In-Ga-O in the amorphous phase (In:Ga at. ratio 1:1), In atom (bonded to 5 O; 3.84 Å from the defect) at an O vacancy (charge +2; the missing O was bonded to 1 In and 3 Ga; nearest metals In at 2.0 Å, Ga at 2.3 Å, Ga at 2.5 Å, Ga at 2.6 Å and Ga at 2.9 Å); HSE06 on r²SCAN geometries (remark: such values missed their lab check, which had only other elements; a learned potential made the glass); ¹¹⁵In nuclear quadrupole coupling constant (C_Q): 279 MHz